pristine monoclinic HfO2(001), etch step CH2F2(g) → CH2F (on 1 Hf and 1 O) + F (on 2 Hf) (CH2F2 breaking its C-F bond), 1.06 nm^2 surface supercell; r²SCAN+rVV10 (remark: the surface is metastable, as it has a lower form); F-C separation at the saddle point (bond broken in the reaction) 2.14 Å; lower bound on the magnitude of the transition-state imaginary frequency 350 cm⁻¹
*AlH(CH3)2I + *ScI2 → *Al(CH3)2I + *ScHI2 on the mixed Al/Sc-terminated Al3Sc(111) surface; harmonic transition-state theory on RPBE//rev-vdW-DF2 (remark: the barrier may be too low, as DFT didn't follow the whole path); log10 kb (s⁻¹ per site, unit coverages) at 300 °C 10.8